Calculations on MgNiAl4 (Cmcm) (elements: metals) with r2SCAN yield a ΔE for the lowest-energy site swap of two unlike atoms of 0.66 eV.
With r2SCAN, we obtain for sulvanite copper niobium selenide a ΔE for the lowest-energy site swap of two unlike atoms of 3.07 eV.
Calculations on orthorhombic Fe5In3Ge2 (Cmcm, orthorhombic) with r2SCAN yield a ΔE for the lowest-energy site swap of two unlike atoms of 0.42 eV.
Calculations on orthorhombic SrNdCuS3 (Pnma, orthorhombic) with r2SCAN yield a ΔE for the lowest-energy site swap of two unlike atoms of 0.67 eV.
With r2SCAN, we obtain for orthorhombic Y2NiGaGe5 (Amm2, orthorhombic) a ΔE for the lowest-energy site swap of two unlike atoms of 0.00 eV.
With r2SCAN, we obtain for hexagonal NbMnSi (P-62m, hexagonal) a ΔE for the lowest-energy site swap of two unlike atoms of 1.72 eV.
Calculations on tetragonal Zn2GeS4 (I-4, tetragonal) (elements: metals) with r2SCAN yield a ΔE for the lowest-energy site swap of two unlike atoms of 1.38 eV.
Calculations on orthorhombic Fe6SiB2 (Immm, orthorhombic) with r2SCAN yield a ΔE for the lowest-energy site swap of two unlike atoms of 0.27 eV.
Calculations on sulvanite-type copper vanadium selenide (elements: metals) with PBEsol yield a ΔE for the lowest-energy site swap of two unlike atoms of 2.61 eV.
Calculations on monoclinic Fe2Pt3Al (C2/m, monoclinic) (elements: metals) with r2SCAN yield a ΔE for the lowest-energy site swap of two unlike atoms of 0.09 eV.
With r2SCAN, we obtain for orthorhombic CoNiSi (Pnma, orthorhombic) a ΔE for the lowest-energy site swap of two unlike atoms of -0.01 eV.
With r2SCAN, we obtain for tetragonal Cu2GaAlSe4 (I-4, tetragonal) a ΔE for the lowest-energy site swap of two unlike atoms of -0.01 eV.
Calculations on B2 nickel beryllide with r2SCAN yield a ΔE for the lowest-energy site swap of two unlike atoms of 2.04 eV.
Calculations on Ba3ZnAl4 (P63mc) (elements: metals) with r2SCAN yield a ΔE for the lowest-energy site swap of two unlike atoms of -0.06 eV.
With r²SCAN+rVV10, we obtain for tetragonal AgHg2AlTe4 (I-42m, tetragonal) a ΔE for the lowest-energy site swap of two unlike atoms of 0.16 eV.
With r2SCAN, we obtain for orthorhombic NaCuHfSe3 (Pnma, orthorhombic) a ΔE for the lowest-energy site swap of two unlike atoms of 2.00 eV.